According to PBEsol+DMFT, a (001)-cut slab of PtPd₈Sn₂ (about 12 Å thick (on the ordered crystal's own axes), with Au for the outermost Pd) has a largest lasting moment of a d shell in the paramagnet of 0.012 μB, a largest instantaneous moment of a d shell of 0.678 μB and a mass enhancement of the quasiparticles of 1.018.
According to GGA-PBEsol, a neutral C interstitial in ZrPd14Au (P4/mmm) (32-atom cell) has a density of states within about 0.4 eV of the Fermi level of 0.985 states/eV per atom.
According to r²SCAN, a (001)-oriented Ir₂Rh surface (#71) (8.1 Å film) has a surface energy of 3.3 J/m2.
According to PET-OMAD-S (machine-learned potential), In₄AlPSb₄ (#44) has a formation energy of -0.1 eV/atom.
According to LDA, a two-dimensional crystal of MnNiSTe (#160) (1 layer) has a density of states within about 0.2 eV of the Fermi level of 0.505 states/eV per atom, a spin polarisation near the Fermi level of 51.21 % and a largest spin moment on one atom of 3.431 μB.
At the mBEEF level, a germanium-on-bismuth substitution in Pd₅BiSe (#123) (1 in 4) shows a density of states within about 0.4 eV of the Fermi level of 0.612 states/eV per atom.
According to HSE06, Ta₂VMoC₂ (#156) has a density of states within about 0.4 eV of the Fermi level of 0.340 states/eV per atom.
According to r²SCAN, MnCoNi₂Al₄ (#123) (remark: doubtful: a missing or small moment may come from starting with too little spin, or none) has a density of states within about 0.4 eV of the Fermi level of 0.660 states/eV per atom and an energy of mixing from MnNiAl2 and CoNiAl2 in the P4/mmm structure of 82.87 meV/atom.
At the mBEEF level, Hf substituting for Nb in NbCo4Ni (F-43m) (1 in 4) (remark: doubtful: it includes the strain energy of another functional's geometry) shows a substitution energy of -1.0 eV.
According to rev-vdW-DF2, a two-dimensional crystal of RhSeI (#11) (2 layers) has an electron affinity of 4.5 eV.
At the HSE06 level, a rhodium-on-magnesium substitution in chalcopyrite magnesium germanium diphosphide (1 in 8) shows a calculated widest gap near the Fermi level of 0.398 eV and a calculated gap between filled and empty levels of 0.000 eV. Measurements on undoped MgGeP2 (sphalerite, F-43m) find a band gap of 2.0 eV.
According to OFR2, MgYCu (#189) has a formation energy of -0.2 eV/atom.